DFT results

At the r²SCAN molecular dynamics level, the recoil ejection of Si from the surface of bare p(2×2)-reconstructed Si0.5Ge0.5(100) surface with buckled dimers (kick along the outward normal to the Si atom, which has 2 Si-Ge and 1 Si-Si bonds to the surface and lies 0.90 Å below the highest atom, 1.22 nm² cell at 0 K) (remark: not checked against measurements) shows an estimated asymptotic outward kinetic energy of Si for an initial recoil energy of 6.718 eV of 0.12 eV and an estimated asymptotic outward kinetic energy of Si for an initial recoil energy of 8.783 eV of 2.43 eV.
According to r2SCAN, V_O with 2 added H near the a-Al2O3/a-In3GaZn2O8 interface (d_int = 5.2 Å (in a-Al2O3, from interface #1)) (remark: one site in one model; one charge is only metastable; the same calculation in HSE06 missed its lab check) has a Fermi level above the amorphous In3GaZn2O8 VBM at which charge states +2 and +1 have equal formation energy of 4.32 eV and a Fermi level above the amorphous In3GaZn2O8 VBM at which charge states +2 and 0 have equal formation energy of 2.50 eV.
According to r2SCAN, the 30° Shockley partial on (0001) in AlN (space group P6_3mc) (Burgers vector 1/3⟨1-100⟩, line along ⟨11-20⟩, glide plane (0001), core structure: shuffle set, without the glide set's core column, dipole array with cores 14 Å apart) (remark: this method missed its lab check) has an E_core − E_core(lowest structure in r2SCAN), Al/N core average of 0.734 eV/Å.
At the HSE06 on r²SCAN geometries level, an O atom (bonded to 4 In; 3.53 Å from the defect) at an O vacancy holding two H (charge +2; as one H on metal and a hydroxyl; the missing O was bonded to 2 In, 1 Ga and 1 Zn; nearest metals In at 2.1 Å, Zn at 2.2 Å, In at 2.2 Å, Ga at 2.4 Å and Ga at 3.7 Å) in amorphous oxide with a metal composition of In:Ga:Zn = 10:1:1 (remark: such values missed their lab check; a learned potential made the glass) shows a ¹⁷O NMR quadrupolar coupling parameter C_Q of 3.08 MHz.
According to r²SCAN-D4/SMD//B3LYP-D4 with 12 explicit outer waters, the aqueous half-reaction [Pt(OH)4(H2O)2] + 2 H⁺ + 2 e⁻ ⇌ [Pt(OH)2(H2O)2] + 2 H2O (remark: the method's mean absolute error on like measurements is 0.30 V) has a standard reduction potential E° versus the standard hydrogen electrode of 0.64 V.
According to r2SCAN, an O atom (bonded to 2 Ga and 1 Zn; 3.65 Å from the defect) at interstitial H (charge +1; as a hydroxyl; nearest metals Zn at 2.3 Å, Ga at 2.5 Å, Zn at 2.6 Å, Ga at 2.7 Å and Zn at 3.4 Å) in InGaZnO4 (amorphous) (remark: not checked against measurements; a learned potential made the glass; without the cell's charged background, about 0.2 eV higher per unit of positive charge; with the core hole its sign may differ) has an O 1s BE shift (initial state only) vs. mean O BE of the defect-free film of 0.16 eV and a defect-induced initial-state shift in the O 1s binding energy of the same atom of 0.08 eV.
According to PBE0-D3(BJ)//ωB97X-D3(BJ), the gas-phase ion-pair formation e⁻ + Ge(allyl)Cl3 → GeCl3⁻ + allyl⁺ + e⁻ (remark: not checked against measurements) has a thermochemical threshold Eth(0 K) of 6.99 eV.
According to rev-vdW-DF2, the reaction CH2* + O* → CH* + OH* on the Mo(111) surface (remark: not checked against measurements) has a reaction energy relative to isolated adsorbed species, without coadsorbate interactions of 0.12 eV.
At the optB88-vdW//rev-vdW-DF2 level, the dissociation of adsorbed Al(CH3)3Cl into adsorbed Al(CH3)3 and Cl on Ru(0001) (remark: the same calculation in rev-vdW-DF2 missed its lab check; a bond is so stretched that an adsorbate may be little more than its pieces; the barrier may be far too high, as the path may not begin at the reactant's lowest pose; further bonds break past the saddle) shows a reaction barrier measured from the adsorbed reactant of 1.36 eV.
At the r²SCAN-D4//ωB97X-D3(BJ) level, the bimolecular gas-phase exchange MoCl4 + SiH(CH3)3 → MoHCl3 + SiCl(CH3)3 (remark: not checked against measurements) shows an enthalpy barrier at 298 K with respect to the free reactants on the triplet potential energy surface of 66.5 kJ mol⁻¹.
At the r²SCAN+rVV10 level, a shorted capacitor of polar (Pca21) ZrO2 (111) between Si-ended NiSi2(111) electrodes (6 cation planes thick, fluorite-type NiSi2 strained to fit the film, abrupt single-domain model, polarization counted from cubic fluorite, at the interface that the polarization points toward) (remark: not checked against measurements; the electrode is strained by up to 5.6%) shows an areal density of contacts between zirconium in the film and nickel in the electrode of 6.6 per nm², a d_min(Zr_film–Ni_electrode) of 3.14 Å and a mean separation of film Zr and electrode Ni atoms in contact across the interface of 3.28 Å.
According to RPBE ΔSCF on r²SCAN+rVV10 geometries, a Te atom (bonded to 2 Si) of gaseous bis(trimethylsilyl)tellurium (Te(SiMe3)2) (single molecule in vacuum) (remark: its lab check passed, but lacked some of these elements; its calibration, in a metal, may not carry over) has a binding energy Eb of the tellurium 3d5/2 level with respect to the vacuum level on a scale anchored to one measured peak of 578.27 eV.